DFT results

formula & space group & theory & density [g/cm³] & mean distance to the nearest neighbour [Å] & lattice constant a [Å] & lattice constant c [Å] & mean distance from Sc to its 12 nearest neighbours [Å] & mean distance from Al to its 12 nearest neighbours [Å] \\
\hline
Sc$_{3}$AlB$_{8}$ & P6/mmm, no. 191 & r2SCAN & 3.567 & 2.021 & 6.212 & 3.460 & 2.494 & 2.483 \\